First-principles data

Task: estimate the DFT-r2SCAN result for AuAg4 (I4/m) (at 2.5 GPa).
Answer: volumetric change -2.057 %

Task: estimate the DFT-r2SCAN result for AgIn3Sb2Te2 (P-4m2) (+3% biaxial strain in the (001) plane).
Answer: frequency of the lowest Γ-point optical mode (negative values denote imaginary frequencies) 29.98 cm-1

Task: estimate the DFT-PBEsol result for TiCu3 (Pmmn) (uniaxially strained by -1% along [010]).
Answer: N(E) within ~0.2 eV of E_F 0.655 states/eV per atom, strain-induced change in total energy 0.536 meV atom⁻¹ and uniaxial stress σ (positive in tension) -1.446 GPa

Task: estimate the PET-OMat-S (machine-learned potential) result for Y3As2 (R-3m).
Answer: atomic volume 27.9 Å³ per atom